Q: What does r²SCAN give for tetragonal Bi2PdFeTi2 (space group I-42d, no. 122)?
A: The formation energy is -0.25 eV atom⁻¹.